Calculations on OH on Rh(111) with 9.9 preadsorbed CO per nm² (in-plane cell area 1.01 nm²) with rev-vdW-DF2 yield a shortest O–Rh bond length between adsorbate and surface of 2.14 Å and an O–H bond length in the adsorbate of 0.98 Å.

With transition-state theory on rev-vdW-DF2//r²SCAN+rVV10, we obtain for the reaction Si2H6(g) → SiH3* + SiH3* (dissociative adsorption) at the two atoms of one dimer (bare Si and bare Si) on Si(001) 2×1 surface, H-terminated away from the reaction site, with one Ge atom in the nearest top-layer site of the same kind not bonded to the reaction site (A = 2.36 nm² per surface cell) (remark: r2SCAN+rVV10 missed its lab check on barriers) a log10 k_ads→TS (k in s⁻¹) at 800 °C of 10.0 and a log10 k_ads→TS (k in s⁻¹) at 1000 °C of 10.3.

With PBEsol, we obtain for Cl at the Σ11 (113)[1-10] symmetric tilt grain boundary in fcc Cu (one solute atom per 0.85 nm²) (remark: only its sign in r2SCAN was checked against measurements) a change in Griffith work of interfacial separation per solute atom (Rice-Wang, negative if embrittling), solute kept at the site where cleavage finds it of -3.09 eV.

Calculations on the N–Zr pair (neutral atoms, isolated) (CM-frame energies, classical scattering off the repulsive wall of the lowest electronic state found) with scalar-relativistic Hartree-Fock (remark: not checked against measurements) yield a σ_MT(E = 100 eV) of 2.53 Å², a σ_MT(E = 300 eV) of 1.54 Å², a σ_MT(E = 1000 eV) of 0.733 Å² and a σ_MT(E = 3000 eV) of 0.322 Å².

With r²SCAN+rVV10, we obtain for the P21/c monoclinic phase of Hf₀.₅Zr₀.₅O₂ with Zn dopants at 6.25% of cation sites and charge-neutralizing O vacancies at 3.12% of sites (σ = 0, single SQS configuration, Hf₁₅Zr₁₅Zn₂O₆₂) (remark: not checked against measurements) a relative energy with respect to the ferroelectric Pca2_1 phase of -35.1 meV per formula unit.

Calculations on gas-phase ligand exchange between SnCl₄ and AlH₃ to form SnHCl₃ and AlH₂Cl with PW6B95-D3(BJ)//ωB97X-D3(BJ) (remark: not checked against measurements) yield a molar reaction enthalpy Δ_rH at T = 298 K of -94.0 kJ mol⁻¹.

Calculations on antipolar orthorhombic (Pbca) ZrO2 with Mg on 3.12% of the cation sites and compensating vacancies on 1.56% of the O sites (clamped to the polar phase's (001) plane at +1% biaxial strain, in its own lowest orientation, one quasi-random Zr31MgO63 cell) with HSE06 on r²SCAN+rVV10 geometries (remark: not checked against measurements) yield a calculated band gap (counting any defect levels) of 5.24 eV.

With r²SCAN+rVV10, we obtain for the reaction Ta(NMe2)5 → C10H29N5Ta* + H* (by C-H scission; Ta(NMe2)5 = pentakis(dimethylamido)tantalum) at a full inhibitor layer of butanethiol (bound by BuSH → C4H9S* + ½ H2; 5.7 per nm²) on bare Ru(0001) (1.57 nm² cell) (remark: not checked against measurements; a surface atom is drawn up, over an unknown barrier; from a constrained structure, not a true saddle) an E_TS − E(separated reactants) of 5.81 eV, an E_TS − E_IS, with the adsorbed state as initial state (IS) of 6.50 eV and a change in transition-state energy on inhibition, inhibited minus uninhibited, most favourable site on each surface of 7.95 eV.

Calculations on the reaction Mo(CO)6 → Mo(CO)5* + CO* on clean (111) facet of Pt (A = 1.07 nm² per cell) with rev-vdW-DF2//r²SCAN+rVV10 (remark: r2SCAN+rVV10 missed its lab check on barriers; a lower, reacted state exists; its electronic state is in doubt) yield an E_TS − E_IS, with the adsorbed state as initial state (IS) of 0.09 eV.

Calculations on a B monomer on Ir(111) with transition-state theory on RPBE with r²SCAN+rVV10's prefactor (remark: the same calculation in r2SCAN+rVV10 missed its lab check on barriers) yield a hop frequency per pathway in the easiest direction at 25 °C of 2000 s⁻¹, a hop frequency per pathway in the easiest direction at 100 °C of 180000 s⁻¹, a hop frequency per pathway in the easiest direction at 250 °C of 3e+07 s⁻¹ and a hop frequency per pathway in the easiest direction at 400 °C of 5.2e+08 s⁻¹.

Calculations on dissociative electron ionisation of an isolated RhH(CO)₄ molecule into RhH(CO)₃⁺, neutral CO and 2 outgoing electrons with r²SCAN-D4//ωB97X-D3(BJ) (remark: not checked against measurements) yield a 0 K thermochemical threshold energy of 9.64 eV.

With ωB97X-D3(BJ), we obtain for gaseous HfCp2(OMe)2⁻ (doublet, anion of: bis(cyclopentadienyl)dimethoxohafnium) (remark: more diffuse functions might bind the anion more; the ion is at best metastable) a shortest Hf–C bond length (central atom to ligand) of 2.457 Å, a center-to-ligand d_max(Hf–C) of 2.556 Å, a shortest Hf–O bond length (central atom to ligand) of 2.077 Å, a center-to-ligand d_max(Hf–O) of 2.092 Å, a Cg–Hf–Cg angle (Cg = Cp ring centroid) of 133 degrees and a ∠(Cp–Hf–O)_min of 107 degrees.

Calculations on the reaction O-H* + SiMe3(NHSiMe3) → O-SiMe3* + SiMe3(NH2) (first ligand exchange) on amorphous SiO2 with 4.1 OH per nm² (1.45 nm² cell) with ωB97M-V//r²SCAN+rVV10 (remark: r2SCAN+rVV10 missed its lab check on barriers; one patch of a glass that a learned potential made) yield an E_a (relative to an intermediate) of 0.51 eV, a saddle-point energy relative to the separated reactants of -0.63 eV, an activation energy of the reverse reaction starting from the adsorbed products of 0.90 eV and an overall energy barrier including desorption (largest rise from any state to a later one) of 0.72 eV.

With optB86b-vdW, we obtain for a vertical stack of monolayer MoS₂ (top) and polar monolayer CuInP₂S₆ (bottom) (MoS₂ (2×2) on the copper side of the polar monolayer (1×1), the latter strained to match and polarized toward the interface) (remark: not checked against measurements) a valence band edge referenced to the upper vacuum level of -6.119 eV and an E_C − E_vac,top of -4.793 eV.

With ωB97M-V//ωB97X-D3(BJ), we obtain for the gas-phase dissociation BMe2(NH2)⁺ → BMe2 + NH2⁺ (remark: not checked against measurements) an energy of dissociation at 0 K of 7.34 eV.

With harmonic transition-state theory on optB88-vdW//rev-vdW-DF2, we obtain for dissociation of adsorbed SiI₂N(CH₃)₂ into SiIN(CH₃)₂* and I* on Si-terminated C54 TiSi₂(111) (remark: the same calculation in rev-vdW-DF2 missed its lab check on barriers) a log10 of the rate constant of the forward reaction in s⁻¹ at 200 °C of 10.1, a log10 of the rate constant of the forward reaction in s⁻¹ at 300 °C of 10.5, a log10 of the rate constant of the forward reaction in s⁻¹ at 400 °C of 10.9 and a base-10 logarithm of the per-site reverse rate constant in s⁻¹ at 300 °C and unit coverages of 10.0.